{"compound": "Pt diffusion along the symmetric tilt grain boundary of hcp Ru with boundary plane (11-21) and tilt axis [1-100]", "method": "r2SCAN", "remark": "this method missed its lab check", "Em of the Pt–vacancy complex on Ru sites, ∥ [1-100] [eV]": 1.55, "Em of the Pt–vacancy complex on Ru sites, ∥ [11-2-6] [eV]": 1.55}